DFT-r2SCAN gives Pd$_4$Bi$_4$TeSe$_3$ (space group #146) a volume per atom of 24 A^3/atom.

DFT-PBEsol gives the (100) surface of InAl8 (space group I4/mmm) (17.6 Å film) a mean distance to the closest neighbouring atom of 2.757 Å, a vertical distance between the film's topmost and bottommost nuclei of 16.02 Å and a minimum distance between any two atoms of 2.588 Å.

DFT-r2SCAN predicts that a Pd dopant on a Mo site (Pd$_{Mo}$) in A15 Mo$_3$Ir (1-in-24 replacement) has a substitution energy of 0.2 eV.

SevenNet-l3i5 (machine-learned potential) predicts that a Ge dopant on a S site (Ge$_{S}$) in zinc-blende CdS (1-in-16 replacement) has a substitution energy of 2.7 eV.

DFT-PBEsol gives NaTePO$_5$ (space group #2) (remark: doubtful) a directionally averaged hole effective mass (harmonic mean) of 1.159 mₑ.

DFT-HSE06 gives a neutral missing Sc atom (v$_{Sc}$) (3-fold site) in Sc$_3$N$_2$ (space group #164) (supercell of 35 atoms, under scandium-rich conditions) (remark: doubtful: it includes the strain energy of another functional's geometry) a formation energy of 2.9 eV.

r2SCAN+D3(BJ) predicts that a two-dimensional crystal of AsSeCl (space group #156) (layer count 1) has a ΔE$_f$ of -0.4 eV atom⁻¹.

DFT (LDA) gives a neutral missing O atom (v$_{O}$) (site 4 of 4) in MgMn$_2$P$_2$O$_8$F$_2$ (space group #2) (simulation box of 30 atoms) a total spin moment m$_s$ of the cell of 0.000 μB and a largest local magnetic moment (spin contribution) of 4.069 μB.

DFT (LDA) predicts that a neutral Na-on-Tl antisite (Na$_{Tl}$) in Na$_2$LiTlCl$_6$ (space group #146) (simulation box of 40 atoms) has a total spin moment m$_s$ of the cell of 2 μB and a largest local magnetic moment (spin contribution) of 0.492 μB.

DFT-r2SCAN gives a neutral Fe-on-Ag antisite (Fe$_{Ag}$) (site 2 of 2) in FeAg$_2$ZnO$_4$ (space group #10) (simulation box of 32 atoms) a density of states within about 0.4 eV of the Fermi energy of 0.212 states/eV per atom, a spin polarization near E$_F$ of 26.59 %, a total spin moment m$_s$ of the cell of 21 μB and a largest local magnetic moment (spin contribution) of 3.518 μB.

MS-PBEl predicts that the (110) face of TiCoAl (space group #63) (d$_{slab}$ = 10.9 Å) has a calculated energy gap of 0.0 eV.

DFT-PBEsol gives Pt$_2$AgGa$_2$ (space group #127) a calculated energy gap of 0.0 eV.